Computed values

[MACE-MPA-0 (machine-learned potential)] ordered Hg₀.₅Zn₀.₅Te (space group P3m1): ΔE_f = -0.32 eV atom⁻¹
[SevenNet-l3i5+D3(BJ) (machine-learned potential)] ScGaInN3 (space group Pc), 2 + 2 superlattice: mean atomic volume = 13.8 Å3/atom
[PBE] HfZrNb2N4 (space group Pmc21), 2 + 2 superlattice: electronic density of states near the Fermi level (within about 0.4 eV) = 0.376 states/eV per atom
[PBE+D3] strontium peroxide (space group I4/mmm): CBM effective mass = 1.05 m0
[LDA] gallium(II) selenide, two-dimensional structure, bilayer, one layer rotated by 180°, Se directly above Se: computed E_g = 1.47 eV
[LAK] bulk Janus 3R-MoSSe (remark: doubtful: it includes the strain energy of another functional's geometry): ΔE_f = -0.76 eV atom⁻¹
[rSCAN] L10 CuNi, 1:1 superlattice (remark: doubtful): electronic density of states near the Fermi level (within about 0.4 eV) = 1.101 states/eV per atom
[PBEsol] Mo₆IrPt (space group P4̄m2), 2:2 superlattice: electronic density of states near the Fermi level (within about 0.4 eV) = 1.047 states/eV per atom